## intermetallic Fe3Pd4 (No. 12)
DFT (r2SCAN) results
formation energy: -0.1 eV per atom

## In3Se2S2 (No. 166)
DFT (r2SCAN) results
bulk modulus: 21 GPa

## Mn5Co (Cmmm)
DFT (r2SCAN) results
formation energy: -0.1 eV per atom

## Ba24Si7O40As (No. 119)
r²SCAN0 results
remark: the magnetic order is undecided
net magnetic moment: 0.0 μB per atom

## iron iridium oxide FeIrO4 (No. 109)
hybrid DFT (HSE06) results
theoretical least direct gap: 1.37 eV
density: 8.24 g/cm³
energy above competing phases: 50 meV/atom

## AlB31N32 (010) (No. 44)
r²SCAN+rVV10 results
surface energy: 0.2 J/m²

## Sr6Si2O (No. 14), H_i
the study of a defect in DD-RSH-CAM (with r²SCAN's lattice and size correction) results
defect's donor level by DD-RSH-CAM, below the conduction-band bottom: 0.10 eV
defect's acceptor level by DD-RSH-CAM, above the valence-band top: 0.40 eV
defect's deepest level by DD-RSH-CAM, from the nearer band edge: 0.10 eV
formation energy of interstitial H⁺ at the valence-band top, from H2 gas, by DD-RSH-CAM: -0.38 eV

## NaYPO4F (No. 12)
hybrid DFT (HSE06) results
volume: 12 Å³ per atom

## intermetallic NiGaSn (No. 139)
DFT (r2SCAN) results
formation energy: -0.2 eV per atom

## barium strontium zirconium oxide BaSrZr2O6 (No. 123)
hybrid DFT (HSE06) results
theoretical least direct gap: 5.13 eV
density: 5.79 g/cm³
energy above competing phases: 23 meV/atom

## barium indium telluride BaIn2Te4 (No. 66)
hybrid DFT (HSE06) results
theoretical least direct gap: 1.87 eV
theoretical band gap with spin-orbit coupling: 1.46 eV

## LiNbO3-type lead nickelate
DFT (r2SCAN) results
shear modulus: 67 GPa
Young's modulus: 174 GPa

## magnesium tantalum nitride Mg2TaN3 (No. 36)
r²SCAN+rVV10 results
bulk modulus: 131 GPa

## intermetallic Ti6Pd7Al16 (110) (No. 225)
DFT (r2SCAN) results
surface energy: 1.6 J/m²

## pyrophyllite dehydroxylate (Al2Si4O11), B_Si
r²SCAN+rVV10, against HSE06's band edges results
defect's deepest level, from the nearer band edge: 2.11 eV
dopant acceptor level above the valence-band top: 2.11 eV

## dysprosium cobalt germanide Dy3CoGe3 (No. 12)
DFT (r2SCAN) results
elongation of the equilibrium shape: 1.14
flatness of the equilibrium shape: 1.137
share of the equilibrium shape on its main form of face: 26 %
mean surface energy of the equilibrium shape: 1.24 J/m²
formation energy of a 5 nm particle: -0.641 eV per atom
sphericity of the equilibrium shape: 0.92

## Y4GeSe3 (100) (No. 139)
DFT (r2SCAN) results
work function: 2.8 eV

## zinc cyanamide (No. 122)
derived from HSE06, and from the study of self-trapping (r²SCAN, with the carrier's self-interaction removed), with any spin-orbit correction results
theoretical band gap, with any spin-orbit shift, less the depth of the self-trapped hole's level: 3.70 eV

## K2GeAs2 (Ibam)
r²SCAN+rVV10 results
density: 3.31 g/cm³
energy above competing phases: -25 meV/atom
cohesive energy: 2.92 eV/atom

## Ti6CN2 (No. 136), dilute solid solution of niobium
DFT (r2SCAN) results
heat of solution of Nb: 0.41 eV
heat of solution of Nb at saturation: 0.41 eV
change of volume by one atom of Nb: 2.1 Å³

## cobalt germanide Co3Ge4 (No. 12), (10-1)-oriented surface
DFT (r2SCAN) results
surface energy: 1.4 J/m²

## scandium gallium oxide ScGaO3 (No. 12), (100)-oriented surface
the study of adsorption in HSE06+D4 (starting from r²SCAN's structures) results
adsorption energy of NH3 by HSE06+D4: -0.82 eV

## wurtzite-stannite CZTS
DFT (r2SCAN) results
net magnetic moment: 0.0 μB per atom

## Sr5Fe5O14 (C2/m)
hybrid DFT (HSE06) results
theoretical band gap: 0.0 eV

## Y7BiV8O32 (I-4)
r²SCANh results
formation energy: -3.1 eV per atom

## cotunnite hafnium oxide (001) (No. 62)
DFT (r2SCAN) results
surface energy: 1.2 J/m²

## LiIn5O8 (F-43m), (100) surface
r²SCAN+rVV10 results
surface energy: 1.0 J/m²

## calcium yttrium titanium oxide CaY3Ti4O12 (No. 6)
DFT (r2SCAN) results
remark: the magnetic order is undecided
net magnetic moment: 0.1 μB per atom

## GaIn7Cu8Se8S8 (10-1) (No. 5)
DFT (r2SCAN) results
surface energy: 0.5 J/m²

## TaSn (Immm), (031) surface
DFT (r2SCAN) results
work function: 4.2 eV

## perovskite calcium stannate
G0W0@r²SCAN results
theoretical excess of the least direct gap over the band gap by G0W0, before the exciton: 0.11 eV

## wurtzite indium phosphide, vanadium replacing In
the study of a defect (r²SCAN, against HSE06's band edges) results
defect's formation energy in mid-gap, under the growth that favours it: 1.45 eV